Computed values

When Ta3Mo (P4/mmm) (-0.75% biaxial strain in the (001) plane) is calculated with EAM (force field), the strain energy is 1.474 meV per atom and the average in-plane normal stress (+ tensile, − compressive) is -1.819 GPa. When a sheet of TiVO4 (+1.5% uniaxial strain in its plane, at right angles to a shortest lattice vector, other dimensions held) is calculated with CHGNet 0.3.0 (machine-learned potential), the strain energy is 1.840 meV per atom and the uniaxial stress (tension positive) is 1.438 N/m. We ran PBE+D3(BJ) on In4Se3S (P3m1) (+2.4% biaxial strain in the (0001) plane, other dimensions held) and found that its strain energy is 8.353 meV per atom and its average in-plane normal stress (+ tensile, − compressive) is 1.865 GPa. We ran PET-OMat-S (machine-learned potential) on T′-La2CuO4 (I4/mmm) (+1.2% uniaxial strain along [110]) and found that its strain energy is 1.518 meV per atom and its applied uniaxial stress (σ > 0 for tension) is 2.786 GPa.